Calculated properties

formula  space group  system  experiment  method  remark  result
ordered Rb0.5Li0.5F  C2/c, No. 15  (001) surface plane, t_film = 11.6 Å  -  HSE06@PBE  -  ionization energy 7.8 eV
Pb3Ge2Si  P3m1, No. 156  (11-20) surface plane, t_film = 4.5 Å  -  DFT-PBE  -  electron affinity 4.1 eV
face-centered cubic Sn  -  (111) surface plane, t_film = 8.2 Å  bulk Sn (α): band gap = 0.0 eV (0 K, direct)  DFT-PBEsol  -  calculated band gap 0.0 eV
2H ε-GaSe  -  nanosheet, layer number N = 1  bulk GaSe (ε, P-6m2): smallest direct gap = 2.03 eV (single crystal, optical absorption)  HSE06@PBE  -  calculated smallest direct gap 2.937 eV
CrPSe4  C2/m  sheet, 1 layer  -  rev-vdW-DF2  -  largest spin moment on one atom 2.815 μB
In3GaN4  P-43m  neutral Ga-on-In antisite, 32-atom cell, from the pure elements  -  DFT-PBEsol  -  formation energy -1.0 eV
Au2InSn  Pmn2_1, No. 31  (100) surface plane, t_film = 8.1 Å  -  DFT (r2SCAN)  doubtful: it includes the strain energy of another functional's geometry  surface energy 0.6 J/m2
NiCuSe2S2  P2/m, No. 10  (110) surface plane, t_film = 8.7 Å  -  DFT-PBEsol  -  density of states within about 0.2 eV of the Fermi level 0.594 states/eV per atom
TiNiSi2  Pmn2_1, No. 31  (100) surface plane, t_film = 9.5 Å  -  PET-OMat-S (machine-learned potential)  -  surface energy 1.4 J/m2
InGaAl2N4  I-4, No. 82  Ge_Al defect (site 2 of 2), substituted fraction x = 1/8  -  DFT-PBE  -  substitution energy 3.6 eV
orthorhombic WP2  -  -  -  revPBE  -  density of states within about 0.2 eV of the Fermi level 0.180 states/eV per atom
Ag3Li2Cd  P-3m1, No. 164  -  -  DFT-PBEsol  -  density of states within about 0.4 eV of the Fermi level 0.290 states/eV per atom; highest zone-centre vibration of the computed cell 356.2 cm⁻¹; Drude plasma energy (mean over directions) 7.065 eV; Drude plasma energy (in the basal plane) 7.117 eV; Drude plasma energy (along c) 6.960 eV; resistivity times mean free path, ρλ (mean over directions) 10.43 10⁻¹⁶ Ω m²
rutile (TiO2)  -  neutral Vac_Ti defect, 24-atom host supercell  -  LAK  -  net spin moment of the cell 4 μB; largest spin moment on one atom 0.681 μB
Ga3Al3AsP5  Cm, No. 8  -  -  DFT (r2SCAN)  doubtful: it includes the strain energy of another functional's geometry  formation energy -0.6 eV/atom
In2AlN3  P3m1, No. 156  -  -  PBE0  -  calculated widest gap near the Fermi level 2.098 eV; calculated gap between filled and empty levels 2.098 eV
ordered Ge0.5Sn0.5O2  Cmmm, No. 65  -  -  revPBE+D3  doubtful: it includes the strain energy of another functional's geometry  formation energy -1.6 eV/atom
Al2NP  R-3m  neutral Al vacancy, 28-atom cell, from the pure elements  -  DFT-PBEsol  -  formation energy -1.2 eV
Li2RhPtGa4  R-3m  (10-10) surface, 5.0 Å film  -  DFT (r2SCAN)  -  work function 3.8 eV
Al2AsBi  R3m, No. 160  (11-20) surface plane, t_film = 8.5 Å  -  PET-MAD-S 1.6 (machine-learned potential)  -  surface energy 0.5 J/m2
Cr3TaCN3  P3m1  (11-20) surface, 5.5 Å film  -  DFT-PBEsol  doubtful  mean distance to the nearest neighbour 1.901 Å; distance between the film's outermost nuclei 4.333 Å; shortest distance between two atoms 1.834 Å
LaYTaNbO8  C2, No. 5  -  -  DFT (LDA)  -  calculated band gap 3.8 eV
GeSi2N4  P21/m  -  -  PBE+D3(BJ)  doubtful: it includes the strain energy of another functional's geometry  formation energy -0.8 eV/atom
MoSSe  P-3m1  sheet, 1 layer  -  PBE+D3(BJ)  -  cleavage energy 0.5 J/m2
CGe4Si7  Cm, No. 8  neutral Vac_Si defect (site 3 of 7), 36-atom host supercell  -  DFT (r2SCAN)  -  mean outward shift of the defect site's first shell of neighbours 0.160 Å; largest shift of a host atom 0.638 Å